crystal, system, theory, remark, "passivation reaction energy at the midgap Fermi level of amorphous InGaZnO4, chemical potential set by F2 molecules (negative if exothermic) [eV]", "energy of reaction for passivation from HF with 1/2 H2 given off, Fermi energy at midgap of amorphous InGaZnO4 (negative = exothermic) [eV]"
near-interface W_Ga with added F in a-SiO2/a-InGaZnO4 (model 2), 2.5 Å into the a-InGaZnO4 from interface 1, hybrid DFT (HSE06), one site in one model; includes a wider rearrangement of the stack; not checked against measurements, -2.31, 0.60